Simulation summary

| Formula | Space group | Theory | Result |
|---|---|---|---|
| orthorhombic VMoPt4 | Pmmm | r2SCAN | bulk resistivity times mean free path along the axis where the product is largest 21.8 ×10⁻¹⁶ Ω m² |
| MnIr3Al4 | Pmmm | r2SCAN | bulk resistivity times mean free path along the axis where the product is largest 26.9 ×10⁻¹⁶ Ω m²; degree of spin polarization of the current -6 % |
| Sc3As2 | P4/m | r2SCAN | bulk resistivity times mean free path along the axis where the product is largest 55.6 ×10⁻¹⁶ Ω m²; degree of spin polarization of the current -18 % |
| tetragonal Sc2AgAu3 | P4mm | r2SCAN | bulk resistivity times mean free path along the axis where the product is largest 25.4 ×10⁻¹⁶ Ω m² |
| monoclinic Ti3CO3 | P21/m | r2SCAN | bulk resistivity times mean free path along the axis where the product is largest 73.5 ×10⁻¹⁶ Ω m² |
| tetragonal Ru2NbSn | I4/mmm | r2SCAN | bulk resistivity times mean free path along the axis where the product is largest 37.6 ×10⁻¹⁶ Ω m² |
| Sr2Pt4GaGe3 | P-4m2 | r2SCAN | bulk resistivity times mean free path along the axis where the product is largest 33.4 ×10⁻¹⁶ Ω m² |
| Sr8Cu3In4N5 | Immm | r2SCAN | bulk resistivity times mean free path along the axis where the product is largest 417 ×10⁻¹⁶ Ω m² |
| tetragonal Ti4Ag3 | I4/mmm | r2SCAN | bulk resistivity times mean free path along the axis where the product is largest 17.5 ×10⁻¹⁶ Ω m² |
| tetragonal LaRu2Si2N | I4/mmm | r2SCAN | bulk resistivity times mean free path along the axis where the product is largest 39.4 ×10⁻¹⁶ Ω m² |
| Ca3Rh7Ga2 | R-3m | r2SCAN | bulk resistivity times mean free path along the axis where the product is largest 46.7 ×10⁻¹⁶ Ω m² |
| Y4Pt3Cu | Pm | r2SCAN | bulk resistivity times mean free path along the axis where the product is largest 27.2 ×10⁻¹⁶ Ω m² |
| rhombohedral SrNi2Cu | R3m | r2SCAN | bulk resistivity times mean free path along the axis where the product is largest 33.5 ×10⁻¹⁶ Ω m²; degree of spin polarization of the current 42 % |
| tetragonal Ti2CuZn | P4/mmm | r2SCAN | bulk resistivity times mean free path along the axis where the product is largest 10.5 ×10⁻¹⁶ Ω m²; degree of spin polarization of the current -15 % |
| orthorhombic Ac2MnCrO6 | Cmmm | r2SCAN+U | bulk resistivity times mean free path along the axis where the product is largest 452 ×10⁻¹⁶ Ω m² |
| tetragonal Y2RuSi2 | P4/mbm | r2SCAN | bulk resistivity times mean free path along the axis where the product is largest 30.1 ×10⁻¹⁶ Ω m² |
| tetragonal RhCu2Au | P4/mmm | r2SCAN | bulk resistivity times mean free path along the axis where the product is largest 15.4 ×10⁻¹⁶ Ω m² |
| tetragonal Nb3Pd2 | I4/mmm | r2SCAN | bulk resistivity times mean free path along the axis where the product is largest 12.6 ×10⁻¹⁶ Ω m² |
| tetragonal Y2MgPt4Ge3 | P-4m2 | r2SCAN | bulk resistivity times mean free path along the axis where the product is largest 15.5 ×10⁻¹⁶ Ω m² |
| SrMgIrZn2 | P4/mmm | r2SCAN | bulk resistivity times mean free path along the axis where the product is largest 20.0 ×10⁻¹⁶ Ω m² |
| tetragonal Au2ZrSn | P4/mmm | r2SCAN | bulk resistivity times mean free path along the axis where the product is largest 14.7 ×10⁻¹⁶ Ω m² |
| monoclinic Ag6Zn2Al | C2/c | r2SCAN | bulk resistivity times mean free path along the axis where the product is largest 12.8 ×10⁻¹⁶ Ω m² |
| hexagonal CeCoSnH2 | P63/mmc | r2SCAN | bulk resistivity times mean free path along the axis where the product is largest 23.9 ×10⁻¹⁶ Ω m² |
| tetragonal CaPd2Zn4 | P42/mnm | r2SCAN | bulk resistivity times mean free path along the axis where the product is largest 15.0 ×10⁻¹⁶ Ω m² |
| hexagonal ZrCoP | P63/mmc | r2SCAN | bulk resistivity times mean free path along the axis where the product is largest 15.1 ×10⁻¹⁶ Ω m² |
| tetragonal La5Sn3 | I4/mcm | r2SCAN | bulk resistivity times mean free path along the axis where the product is largest 57.6 ×10⁻¹⁶ Ω m²; degree of spin polarization of the current 16 % |
| hexagonal Nb2Co3Ge | P63/mmc | r2SCAN | bulk resistivity times mean free path along the axis where the product is largest 24.3 ×10⁻¹⁶ Ω m²; degree of spin polarization of the current 14 % |
| tetragonal La2Rh4BiAs3 | P-4m2 | r2SCAN | bulk resistivity times mean free path along the axis where the product is largest 29.6 ×10⁻¹⁶ Ω m² |
| hexagonal Sr2LaCu6 | P6/mmm | r2SCAN | bulk resistivity times mean free path along the axis where the product is largest 16.4 ×10⁻¹⁶ Ω m² |
| tetragonal ScMg2Zr | P4mm | r2SCAN | bulk resistivity times mean free path along the axis where the product is largest 63.7 ×10⁻¹⁶ Ω m² |
| monoclinic Pt3Zn7 | C2/m | r2SCAN | bulk resistivity times mean free path along the axis where the product is largest 11.7 ×10⁻¹⁶ Ω m² |
| rhombohedral Na2CuMnI6 | R3 | r2SCAN+U+rVV10 | bulk resistivity times mean free path along the axis where the product is largest 490 ×10⁻¹⁶ Ω m²; degree of spin polarization of the current 100 % |